According to DFT-r2SCAN, TaCo2Ru (space group P4/mmm) has a mean atomic volume of 13 A^3/atom.
According to DFT-r2SCAN, KGaMo₃O₈ (space group No. 186) has a mean atomic volume of 15 A^3/atom.